DFT results

crystal; symmetry; method; C44 [GPa]; C55 [GPa]; C66 [GPa]; C15 [GPa]; C25 [GPa]; C35 [GPa]
AuY3Ge3; C2/m, monoclinic; r²SCAN; 70.1; 46.2; 55.1; -2.6; 9.5; 6.3
MoSr4O6; C2/c, monoclinic; r2SCAN+U; 36.2; 59.4; 53.7; 25.4; -11.2; 11.5